- BaCaF2Br2 (P4mm): MS1 E_form -3.13 eV/atom
- trigonal Ga3InTe2S2 (P3m1, trigonal), at 3 GPa: r2SCAN+D3(BJ) volume change -7.656 %
- CsNaSn2O3 (C2): DFT-r2SCAN static k value 7.2
- Mg2Zn2S3Te (Amm2), -2.4% uniaxial strain along [010]: MACE-MPA-0 (machine-learned potential) volume 23.8 Å³ per atom
- rhombohedral BiAlCdSe (R3m, rhombohedral): DFT-r2SCAN E_form -0.41 eV/atom
- tetragonal ScY2MgN (P4/mmm, tetragonal): DFT-PBEsol (remark: without LO-TO splitting) highest optical phonon frequency at Γ 419 cm⁻¹
- MgCdCu2 (Fm-3m): DFT-PBEsol minimum optical phonon frequency ω_min at the Γ point (imaginary modes negative) 113.3 cm⁻¹, electron-phonon coupling strength λ 0.295, 300 K electron mean free path 18.92 nm
- V5Fe2Ru (Cmmm): DFT-r2SCAN (remark: doubtful) E_form -0.17 eV/atom
- tetragonal Al4Co6NbTa (I4/mmm, tetragonal): TM volume 12.1 Å³ per atom
- orthorhombic Au2BaP4 (Fddd, orthorhombic), +2% biaxial strain in the (010) plane, other dimensions held: HISS calculated smallest direct gap 1.271 eV, ΔE vs. the undeformed cell 5.951 meV atom⁻¹, average of the two in-plane principal stresses (tension taken as positive) 1.941 GPa
- tetragonal SnCu2GeTe4 (I-42m, tetragonal): DFT-r2SCAN volume 30.8 Å³ per atom
- SrSnH6 (Fm-3m): SevenNet-0 (machine-learned potential) G_VRH 12.30 GPa, Young's modulus (Voigt–Reuss–Hill average) 31.27 GPa, elastic modulus C11 50.13 GPa, elastic modulus C12 9.12 GPa, elastic modulus C44 8.62 GPa, Poisson's ratio (Voigt–Reuss–Hill average) 0.271
- monoclinic Rb2K2LiF5 (C2/m, monoclinic): r2SCAN+SOC volume 18.2 Å³ per atom
- monoclinic Ni2Co3 (C2/m, monoclinic): DFT-HSE06 (remark: doubtful: the cell isn't fully relaxed) E_form -0.08 eV/atom
- tetragonal Al3PAs2 (I-4m2, tetragonal): GFN1-xTB (tight binding) G_VRH 31.25 GPa, Young's modulus (Voigt–Reuss–Hill average) 81.33 GPa, elastic modulus C11 118.0 GPa, elastic modulus C12 32.13 GPa, elastic modulus C13 54.63 GPa, elastic modulus C33 95.26 GPa
- orthorhombic HfScNO2 (I212121, orthorhombic): DFT-PBEsol calculated smallest direct gap 2.594 eV
- tetragonal TiHfN2O (I4mm, tetragonal): r2SCAN+rVV10 E_form -2.36 eV/atom
- tetragonal SnMg3S4 (P4/mmm, tetragonal): DFT-PBEsol E_form -1.16 eV/atom
- WAlO4 (Cmmm), +2% biaxial strain in the (001) plane, other dimensions held: PET-OMAD-S (machine-learned potential) minimum optical phonon frequency ω_min at the Γ point (imaginary modes negative) 162.7 cm⁻¹
- ScBi2AsSe4Te2 (Cm): r2SCAN+D3(BJ) electron effective mass 0.31 mₑ
- hexagonal TaW4N5 (P-6m2, hexagonal): DFT-HSE06 calculated VBM–CBM gap 0.00 eV
- rhombohedral RhInNa2Cl6 (R3, rhombohedral): DD-r2SCANH calculated VBM–CBM gap 4.23 eV
- CuAg2C3N3SeS2 (Cm): DFT-PBEsol hole effective mass (harmonic mean over directions) 0.627 mₑ, G_VRH 9.06 GPa, Young's modulus (Voigt–Reuss–Hill average) 25.18 GPa, maximum phonon frequency at Γ (simulation cell) 2191 cm⁻¹, ΔH_mix relative to CuAg2C3N3S3 (Cm) and CuAg2C3N3Se3 (Cm) -1.352 meV atom⁻¹, Poisson's ratio (Voigt–Reuss–Hill average) 0.389
- tetragonal Cu3CaSi (I4mm, tetragonal): PET-OMat-S (machine-learned potential) E_form -0.22 eV/atom